First-principles data

Within r²SCAN+rVV10, one H2O molecule in Si₂N₂O in non-crystalline form (at the bottleneck of one simulation cell, centered 1.94 Å from the nearest atom of the unperturbed glass, shortest guest–host contact H···O 1.62 Å) (remark: not checked against measurements; a learned potential made the glass; for the intact gas, which may also react with the glass; the gas reacts beyond the saddle) is found to have a permeation energy barrier ΔE_perm (top of the easiest pathway through the glass, with the free gas as zero) of 2.29 eV, a diffusion activation energy ED (maximum along the most favourable pathway through the glass, measured from the most stable site) of 3.02 eV and a ZPE correction to the permeation barrier of 0.15 eV.